transition-state theory on r2SCAN+rVV10 predicts that the reaction [C4H9S]* + GaCl3 → Cl* + [C4H9S]GaCl2 at a full inhibitor layer of butanethiol (bound by BuSH → C4H9S* + ½ H2; 5.6 per nm²), less one molecule per cell, on bare TiN(100) slab (1.78 nm² cell, gas at 10 Pa) (remark: not checked against measurements; from a constrained structure, not a true saddle; in the adsorbed product the ligand only bridges to the surface; the reference layer relaxed to a lower form; the top may be a constrained point on the way into the layer; with estimated vibrations) has a log10(k_rev/s⁻¹) at 250 °C of -0.5.
r2SCAN+rVV10 gives the reaction Cu(hfac)2 → Cu(hfac)* + hfac* (Cu(hfac)2 = bis(hexafluoroacetylacetonato)copper) at a full inhibitor layer of aniline (bound by aniline → C6H6N* + ½ H2; 5.4 per nm²), less one molecule per cell, on pristine Cu(111) (1.48 nm² cell) (remark: not checked against measurements; a lower path may exist; crowded by its periodic images; from a constrained structure, not a true saddle; other bonds change too) a transition-state energy relative to the adsorbed state of 5.26 eV.
transition-state theory on r2SCAN+rVV10 gives the reaction O-H* + MoO2Cl2 → O-MoO2Cl* + HCl at a full inhibitor layer of pyridine (bound by pyridine → C5H4N* + H*; 2.0 per nm²), less one molecule per cell, on amorphous MoO3 with 4.1 × 10¹⁴ OH/cm² (model of Mo native oxide) (1.46 nm² cell, gas at 10 Pa) (remark: not checked against measurements; a lower path may exist; from a constrained structure, not a true saddle; one patch of a glass that a learned potential made; the constraint may raise the top; with estimated vibrations) a log10 of the reaction probability per impingement at T = 400 °C of -4.8.
r2SCAN+rVV10 predicts that the reaction C2H5S* + H2O → C2H6S + OH* at a full inhibitor layer of diethyl sulfide (bound by Et2S → C2H5S* + C2H5*; 2.5 per nm²) on pristine Ru(0001) (1.57 nm² cell) (remark: this method missed its lab check on layers' densities and losses; the reference surface relaxed to a lower form) has a transition-state energy relative to the adsorbed state of 1.20 eV, a transition-state energy relative to the separated reactants of 0.66 eV, a reaction energy from the separated reactants to the adsorbed products of 0.57 eV, a ΔE_rxn (separated reactants → separated products) of 1.91 eV and a desorption energy E_des of the gas-phase product of 1.35 eV.
HSE06-D3(BJ)//r2SCAN+rVV10 gives the reaction Ru(tmm)(CO)3 → Ru(tmm)(CO)2* + CO (Ru(tmm)(CO)3 = tricarbonyl(trimethylenemethane)ruthenium) at a full inhibitor layer of butanethiol (bound by BuSH + OH* → C4H9S* + H2O; 5.7 per nm²), less one molecule per cell, on wurtzite CoO(0001) with 5.7 bridging OH per nm² (a model of cobalt's native oxide) (1.40 nm² cell) (remark: not checked against measurements; a higher saddle may lie on the way) a transition-state energy relative to the separated reactants of 2.92 eV, a transition-state energy relative to the adsorbed state of 3.38 eV and a change in transition-state energy on inhibition, inhibited minus uninhibited, most favourable site on each surface of 1.73 eV.
transition-state theory on r2SCAN+rVV10 predicts that tricarbonyl(trimethylenemethane)ruthenium adsorbed on a full inhibitor layer of (dimethylamino)trimethylsilane (bound by SiMe3(NMe2) → SiC3H9* + C2H6N*; 1.1 per nm²) on (110)-oriented Mo with a (2×1) superstructure of O in threefold hollows (one O per two surface Mo atoms) (1.82 nm² cell) (remark: not checked against measurements; with estimated vibrations) has a molecular desorption activation energy from the local Arrhenius slope at 250 °C of 0.59 eV, a log10(ν_des / s⁻¹) for desorption of the intact molecule at 250 °C of 17.6, a log10(k_des/s⁻¹) for molecular desorption at 150 °C of 10.6, a log10(k_des/s⁻¹) for molecular desorption at 250 °C of 11.9 and a log10(k_des/s⁻¹) for molecular desorption at 350 °C of 12.8.
r2SCAN+rVV10 predicts that the reaction [C6H6N]* + Ru(tmm)(CO)3 → [C6H6N]Ru(tmm)(CO)2* + CO (Ru(tmm)(CO)3 = tricarbonyl(trimethylenemethane)ruthenium) at a full inhibitor layer of aniline (bound by aniline + OH* → C6H6N* + H2O; 4.3 per nm²), less one molecule per cell, on amorphous InGaZnO4 with 6.9×10¹⁴ OH/cm² (1.16 nm² cell) (remark: not checked against measurements; a higher saddle may lie on the way; a spectator ligand has slipped on or left its metal; one patch of a glass that a learned potential made; the slab has a lower form) has a transition-state energy relative to the separated reactants of 2.63 eV and a transition-state energy relative to the adsorbed state of 3.33 eV.
transition-state theory on rev-vdW-DF2//r2SCAN+rVV10 predicts that the reaction O-H* + Ru(C6H6)(chd) → O-Ru(C6H6)(chd·H)* (Ru(C6H6)(chd) = (benzene)(1,3-cyclohexadiene)ruthenium) on hydroxylated m-ZrO2(-111) with 4.5 bridging OH/nm² (1.33 nm² cell, gas at 10 Pa) (remark: this method missed its lab check on sticking probabilities; a lower path may exist; the saddle may be that of another motion; with estimated vibrations) has an activation energy of the reaction from the adsorbed state, from the local Arrhenius slope at 250 °C of 1.14 eV, a log10 of the surface reaction rate constant relative to the adsorbed state, k in s⁻¹, T = 250 °C of 1.1, a log10(k_rev/s⁻¹) at 250 °C of 10.9 and a log10(r_fwd / s⁻¹) per site at 250 °C, reverse reaction neglected of -6.5.
optB88-vdW//r2SCAN+rVV10 gives the reaction Hf(NMe2)4 → HfC6H18N3* + C2H5N* + H* (in which further bonds part too; Hf(NMe2)4 = tetrakis(dimethylamido)hafnium) on pristine Ta(110) (1.23 nm² cell) (remark: r2SCAN+rVV10 missed its lab check on barriers) a transition-state energy relative to the adsorbed state of 0.57 eV and a transition-state energy relative to the separated reactants of -2.34 eV.
transition-state theory on rev-vdW-DF2//r2SCAN+rVV10 predicts that the reaction O-H* + HfCpCl3 → O-Hf(C5H5)Cl2* + HCl (HfCpCl3 = trichloro(cyclopentadienyl)hafnium) at a full inhibitor layer of (dimethylamino)trimethylsilane (bound by SiMe3(NMe2) + H* → SiC3H9* + C2H7N; 2.5 per nm²) on amorphous HfO2 with 6.7 OH per nm² (1.19 nm² cell, gas at 10 Pa) (remark: not checked against measurements; from a constrained structure, not a true saddle; one patch of a glass that a learned potential made; with estimated vibrations) has an activation energy of the reaction from the adsorbed state, from the local Arrhenius slope at 250 °C of 1.55 eV and a log10 of the reaction probability per impingement at T = 250 °C of -16.6.
transition-state theory on optB88-vdW//r2SCAN+rVV10 (no better than guessing on published processes) predicts that the initial uptake of bis(N,N'-diisopropylacetamidinato)manganese with no inhibitor on bare TiN(100) versus amorphous SiO2 with 4.1 OH per nm² (precursor at 10 Pa) (remark: r2SCAN+rVV10 missed its lab check on sticking probabilities; first steps on ideal surfaces, not a film's selectivity; one patch of a glass that a learned potential made; the slab has a lower form; this approach missed its lab check on selectivity; uptake on SiO2 may be too high; uptake on TiN(100) may be too high) has a log₁₀ of the uptake selectivity ratio, TiN(100) over SiO2, at 150 °C of 0.0, a log₁₀ of the uptake selectivity ratio, TiN(100) over SiO2, at 250 °C of 0.0 and a log₁₀ of the uptake selectivity ratio, TiN(100) over SiO2, at 350 °C of 0.0.
transition-state theory on optB88-vdW//r2SCAN+rVV10 gives the reaction [C6H5O3P]H* + MoCl5 → [C6H5O3P]MoCl4* + HCl at a full inhibitor layer of phenylphosphonic acid (bound by PhPO3H2 + OH* → PC6H6O3* + H2O; 3.6 per nm²), less one molecule per cell, on amorphous Al2O3 with 7.2×10¹⁴ OH/cm² (1.11 nm² cell, gas at 10 Pa) (remark: not checked against measurements; an unconfirmed saddle; one patch of a glass that a learned potential made; the reference layer relaxed to a lower form; the slab has a lower form; with estimated vibrations) a log10 of the surface reaction rate constant relative to the adsorbed state, k in s⁻¹, T = 400 °C of -1.3.